rev-vdW-DF2 predicts that an ordered monolayer of the carboxylic acid C12H24O2 (R-COOH → RCOO* + ½ H2, R = undecyl) on clean Ta(110) (areal density 5.21 nm⁻², 2-molecule supercell) (remark: this kind of calculation missed its lab check; a carboxylate has bent over, and binds through its carbon too) has a monolayer thickness (from the uncoated surface's top atom to the molecules', not counting H) of 14.7 Å.